DFT results

## ordered Mg0.5Cd0.5SnO3 (R3, #146), at 16 GPa
DFT-PBEsol results
average electron effective mass: 0.24 m_0

## ordered In0.5Ga0.5P0.75As0.25 (Pmm2, #25), uniaxial strain ∥ [100]: +1%
DFT-PBEsol results
average electron effective mass: 0.05 m_0

## Rh2O3(III)-type indium oxide
r2SCAN+D3(BJ)-ATM results
average electron effective mass: 0.18 m_0
experimental value: In2O3 (cubic, Ia-3): electron mass = 0.3 m_e

## rock-salt rubidium bromide (Fm-3m, #225), ε_biax = +2% in the (001) plane
DFT-PBEsol results
average electron effective mass: 0.37 m_0